Simulation summary

| formula | symmetry | theory | volume [Å³ per atom] |
|---|---|---|---|
| Fe3 Ni1 P2 | #26 | r2SCAN | 10.9 |
| Ba3 Hf1 Nb4 O15 | #100 | r2SCAN+rVV10 | 14.0 |
| SrNb2O4 | Pbcm | r2SCAN | 13.4 |
| Cs2MnF5 | P4/mmm | r2SCAN+U | 21.7 |